Calculated properties

r²SCAN+rVV10 predicts that a 3-atom palladium nucleus on the surface of monolayer MoTe$_2$ (remark: this method missed its lab check; reactions weren't searched for, so a lower one may exist) has an energy of a surface-bond-breaking form relative to the ground-state intact form of -0.50 eV.